Calculated properties

TASK run on nitrogen substituting for oxygen near the interface of amorphous SiO2 on amorphous InGaZnO4, 6.5 Å into the amorphous InGaZnO4 from interface 1 (remark: one site in one model; includes a wider rearrangement of the stack; an unsure charge correction; the same calculation in HSE06 missed its lab check) finished: transition level above valence band of amorphous InGaZnO4 (+4/-1) = 1.26 eV